Simulation summary

Q: What does r2SCAN give for hexagonal Ti<sub>2</sub>InN (P6<sub>3</sub>/mmc) (temperature: 1000, phases: crystal)?
A: The volume of the crystal at 1000 K, by ab initio dynamics is 14.79 Å³ per atom.